crystal, symmetry, system, functional, result
tetragonal ZrMoNi2Ge4, #99, -, BEEF-vdW, formation energy per atom -0.3 eV atom⁻¹
orthorhombic Cs3NbO4, #44, (001)-plane biaxial strain: -1.5%, PET-OMAD-S (machine-learned potential), volume 25 Å3/atom